hexagonal Y3RuGa3Ge2 (P-62m), (10-10) face, 11.9 Å thick film by DFT (PBEsol) => N(E) within ~0.2 eV of EF 0.507 states/eV per atom
tetragonal YScRhPt (P4mm), (110) face, 11.7 Å thick film by DFT (r2SCAN) => calculated VBM–CBM gap 0.00 eV
tetragonal Ba2IrO4 (I4/mmm), Cd incorporated on the Ir sublattice, 1 out of 5 by r2SCAN+SOC => N(E) within ~0.4 eV of EF 0.416 states/eV per atom
orthorhombic TaNbWVS8 (Pmm2) by r2SCAN+D3(BJ)-ATM (remark: doubtful) => magnetic moment per atom 0.19 Bohr magnetons per atom
tetragonal Ti4ZnGe7 (I-4m2) by DFT (r2SCAN) => formation energy -0.42 eV per atom
tetragonal Co4Ga3Ge (P4/mmm) by DFT (PBEsol) => formation energy -0.28 eV per atom
monoclinic Mg2VBr6 (C2/m), nanosheet, layer count 2 by PBEsol+DMFT => maximum PM-phase persistent d-shell moment 2.990 μB, highest instantaneous on-site magnetic moment of the d electrons 3.072 μB
Zr4GaGe7 (C2), Pb substituting for Ga, 1 in 4 by DFT (LDA) => N(E) within ~0.4 eV of EF 0.244 states/eV per atom
trigonal GaAl2As3 (P3m1), Si incorporated on the As sublattice (next to 1 Al and 3 Ga), 1 out of 12 by DFT (r2SCAN) (remark: doubtful) => total spin magnetic moment of the cell 0.221 μB, largest on-site spin moment 0.026 μB
orthorhombic NaAgO (Cmme), neutral Na-site vacancy, supercell of 24 atoms by DFT (LDA) => calculated largest spacing between adjacent energy levels near the Fermi level 1.042 eV, calculated gap between the highest occupied and lowest unoccupied levels 0.000 eV
alpha-PbO2-type GeO2, Pd incorporated on the Ge sublattice, 1 out of 8 by r2SCAN+rVV10 => substitution energy E_sub 4.33 eV
monoclinic La2Pd3Ge5 (C2/c), neutral Ge self-interstitial, 40-atom supercell, referenced to the pure elements by PET-MAD-S 1.6 (machine-learned potential) => defect formation energy 2.84 eV
tetragonal Y3AuZn2 (P4/mmm) by DFT (PBEsol) => N(E) within ~0.2 eV of EF 0.816 states/eV per atom
tetragonal Ta2Pd9Ni (P4/mmm) by PBEsol+DMFT => maximum PM-phase persistent d-shell moment 0.890 μB, highest instantaneous on-site magnetic moment of the d electrons 1.035 μB
orthorhombic Nb5Si3 (Fmmm), vanadium incorporated on the Si sublattice (10-fold site), 1 out of 12 by DFT (PBEsol) => N(E) within ~0.4 eV of EF 0.493 states/eV per atom
AgBC4N4 (P-43m), Al substituting for C, 1 in 16 by TASK => calculated gap between the highest occupied and lowest unoccupied levels 1.874 eV
KNO2 (P21/c), (001) surface, 13.4 Å film by DFT (LDA) => valence band maximum below the vacuum level 5.09 eV
hexagonal MgSc2N (P63/mmc), (11-20) face, 6.4 Å thick film by hybrid DFT (HSE06) => work function 3.14 eV
trigonal CaMg2P2O8 (P-3) by DFT (PBEsol) => bulk modulus K 87 GPa
tetragonal Zr4NiAg (P4/mcc) by DFT (PBEsol) => volume per atom 19.2 Å3/atom
hexagonal Hf5Si3 (P63/mcm), Co incorporated on the Si sublattice, 1 out of 12 by mBEEF => N(E) within ~0.4 eV of EF 0.573 states/eV per atom
Ba2IrAgC (P4/mmm), neutral Ir-on-Ag antisite, 30-atom cell by DFT (r2SCAN) => average nearest-neighbor outward relaxation at the defect site -0.187 angstrom, largest displacement of a host atom 0.187 angstrom
CsK2At3 (P-3m1), (10-10) surface, 18.1 Å film by DFT (PBEsol) => valence band maximum below the vacuum level 4.45 eV
tetragonal Ca2Ir4ZnGa3 (P-4m2) by DFT (r2SCAN) => N(E) within ~0.4 eV of EF 0.360 states/eV per atom
cubic ZrNiCuAl (F-43m), (110) face, 8.6 Å thick film by hybrid DFT (HSE06) (remark: doubtful: it includes the strain energy of another functional's geometry) => surface energy 1.91 J/m2
monoclinic ZrSn3S7Se (Pm), nanosheet, layer count 1 by HLE17 => me* 0.43 mₑ
La2SeS3 (Imm2) by N12 => volume per atom 26.1 Å3/atom
tetragonal Zr2Ti2VN5 (I4mm), neutral antisite vanadium on the Zr sublattice (site 1 of 2), 50-atom supercell, referenced to the pure elements by DFT (r2SCAN) => defect formation energy -0.16 eV
monoclinic RbNaZnS2 (C2/c) by SOGGA => volume per atom 24.8 Å3/atom
6H-BaFeO3 (P63/mmc), Cd substituting for Fe (site 2 of 2), 1 in 6 by sX-LDA => total spin magnetic moment of the cell 18 μB, largest on-site spin moment 4.493 μB
trigonal Nb2V2CN3 (P3m1) by SevenNet-l3i5 (machine-learned potential) => formation energy -0.82 eV per atom
hexagonal Ba4Nb2O9 (P63/m) by DFT (LDA) => calculated largest spacing between adjacent energy levels near the Fermi level 3.607 eV, calculated gap between the highest occupied and lowest unoccupied levels 3.607 eV